DFT results

Ti2ZrMoSe8 (space group C2/m) was studied in rVV10, where its formation energy from the elements equals -0.93 eV atom⁻¹.